DFT results

Ga2Co6Mn3Ge [P-3m1], uniaxial strain ∥ [11-20]: -4.5%, transverse dimensions constant | PBE | mean distance to the nearest neighbour 2.395 Å | shortest distance from Ge to its first shell of neighbours 2.392 Å | longest distance from Ge to its first shell of neighbours 2.473 Å
ZnCdTe2 [P-4m2] | HSE06 | calculated band gap 1.97 eV
alpha-MoSi2 [I4/mmm] | PBEsol | lattice constant a 3.194 Å | lattice constant c 7.829 Å | density 6.325 g/cm³ | mean distance to the nearest neighbour 2.590 Å | shortest distance from Mo to its first shell of neighbours 2.602 Å | longest distance from Mo to its first shell of neighbours 2.623 Å; vs experimental value: a = 3.2, c = 7.8 Å (tetragonal), density = 6.27 g/cm³ (tetragonal, theoretical density)
SnHfSr2O6 [I4/m], (001) in-plane biaxial strain of -2% | PBEsol | energy relative to the unstrained cell 10.71 meV/atom | mean in-plane stress, positive in tension -6.347 GPa